Q: What does HSE12 give for the (11-20) surface of FeCo4Ni (space group P3m1) (4.9 Å film)?
A: The theoretical electronic band gap is 0.00 eV.